Calculated properties

According to r2SCAN meta-GGA, V_As at the Ga core of the vacancy-type Frank partial in gallium arsenide (GaAs) in F4̄3m, No. 216 (partial with b = 1/3⟨111⟩ bounding a (111) stacking fault, ξ ∥ ⟨110⟩, lowest-energy core of those found, 1 defect per 16.0 Å of line length) has a separation between the most favourable binding site and the centre of the dislocation core in charge state -1 of 0.8 Å.